gaseous SiH2Et, name: ethyldihydridosilicon by r2SCAN-D4//ωB97X-D3(BJ) (remark: not checked against measurements) => vertical ionization energy 8.17 eV, adiabatic ionization energy 7.17 eV, vertical electron affinity 0.54 eV, anion vertical detachment energy 1.52 eV
gaseous THF, name: tetrahydrofuran by CCSD(T)//ωB97X-D3(BJ) => vertical ionization energy 9.64 eV, adiabatic ionization energy 9.40 eV
gaseous SiMe2I2, name: diiododimethylsilane by B2GP-PLYP-D3(BJ)//ωB97X-D3(BJ) (remark: not checked against measurements) => vertical ionization energy 9.07 eV, adiabatic ionization energy (the cation is rearranged) 8.75 eV, adiabatic electron affinity 0.70 eV, anion vertical detachment energy 2.12 eV
gaseous Zn(tBu), name: (tert-butyl)zinc by CCSD(T)//ωB97X-D3(BJ) (remark: not checked against measurements) => vertical ionization energy 6.72 eV, adiabatic ionization energy 6.61 eV, vertical electron affinity 0.85 eV, adiabatic electron affinity 0.91 eV, anion vertical detachment energy 1.00 eV
gaseous PhPO3H2, name: phenylphosphonic acid by r2SCAN-D4//ωB97X-D3(BJ) (remark: this method's mean absolute error is over its lab check's limit) => vertical ionization energy 9.28 eV
gaseous ZnH(SiH3), name: hydrido(silyl)zinc by CCSD(T)//ωB97X-D3(BJ) (remark: not checked against measurements) => vertical ionization energy 9.61 eV, adiabatic ionization energy 9.05 eV, adiabatic electron affinity 0.04 eV, anion vertical detachment energy 0.69 eV
gaseous IrF(CO)2, name: dicarbonylfluoroiridium by r2SCAN-D4//ωB97X-D3(BJ) (remark: not checked against measurements) => vertical ionization energy 9.80 eV, adiabatic ionization energy 9.71 eV, vertical electron affinity 1.36 eV, adiabatic electron affinity 1.94 eV, anion vertical detachment energy 2.48 eV
gaseous MgCl(NMe2), name: chloro(dimethylamido)magnesium by B2GP-PLYP-D3(BJ)//ωB97X-D3(BJ) (remark: not checked against measurements) => vertical ionization energy 7.84 eV, adiabatic ionization energy 7.58 eV, vertical electron affinity 0.11 eV, adiabatic electron affinity 0.76 eV, anion vertical detachment energy 1.46 eV
gaseous SeO2, name: selenium dioxide by ωB97M-V//ωB97X-D3(BJ) => vertical ionization energy 11.86 eV, adiabatic electron affinity 1.94 eV
gaseous MoH2F2, name: difluorodihydridomolybdenum by r2SCAN-D4//ωB97X-D3(BJ) (remark: not checked against measurements; a ground state's spin is unsure) => vertical ionization energy 9.34 eV, adiabatic ionization energy (the cation is rearranged) 9.06 eV, vertical electron affinity 0.80 eV, adiabatic electron affinity 1.29 eV, anion vertical detachment energy 2.06 eV
gaseous NBr3, name: nitrogen tribromide by PBE0-D3(BJ)//ωB97X-D3(BJ) => vertical ionization energy 9.55 eV
gaseous Al(OMe)3, name: trimethoxoaluminium by B2GP-PLYP-D3(BJ)//ωB97X-D3(BJ) (remark: not checked against measurements) => vertical ionization energy 10.28 eV, adiabatic ionization energy (the cation is rearranged) 8.98 eV